Computed values

At the PBEsol level, Y2FeAlO6 (space group Fm-3m) shows a density of states within about 0.2 eV of the Fermi level of 0.386 states/eV per atom, a spin polarisation near the Fermi level of -99.99 % and a largest spin moment on one atom of 0.877 μB.

At the PBE level, rhombohedral LiNi₆Si₄ (space group R3̄m) shows a magnetic moment of 0.00 μB/atom.

According to PBE, cubic V (space group Im3̄m) (at 2.5 GPa) has a density of states within about 0.2 eV of the Fermi level of 1.762 states/eV per atom and a mean Fermi velocity of 3.972 10⁵ m/s.

According to r2SCAN, orthorhombic Li₂O₄PbSi (space group Pmmm) has a density of states within about 0.2 eV of the Fermi level of 0.071 states/eV per atom.

At the PBEsol+D3(BJ) level, In2Al2As3Bi (space group Pm) shows a formation energy of -0.10 eV/atom.

At the LDA level, a 2D sheet of MoReS₄ (+1% uniaxial strain along a shortest lattice vector) shows a work function of 4.71 eV.

At the PBEsol level, trigonal Al₂Cu (space group P3̄m1) shows a theoretical band gap of 0.00 eV. In experiments on Al2Cu (Al2Cu type, I4/mcm), the band gap is 0 eV (a metal, no gap).

According to PET-OMat-S (machine-learned potential), orthorhombic GaSb₂Y (space group C222₁) has a volume of 25.9 Å³/atom.

According to SevenNet-0 (machine-learned potential), monoclinic GeO₈SiSn₂ (space group C2) (+1.5% biaxial strain in the (100) plane) has an energy relative to the unstrained cell of 0.558 meV/atom and a mean in-plane stress, positive in tension of 0.338 GPa.

At the PBEsol level, monoclinic CoGeNiSi (space group Pm) (-1% uniaxial strain along [001]) shows a density of states within about 0.2 eV of the Fermi level of 0.369 states/eV per atom, an energy relative to the unstrained cell of 0.596 meV/atom and a uniaxial stress, positive in tension of -1.442 GPa.

At the PBEsol level, tetragonal AgNaSc₂Te₄ (space group P4/mmm) shows a volume of 25.6 Å³/atom.

According to PBE, cubic MgTi (space group Pm3̄m) has a bulk modulus of 72 GPa.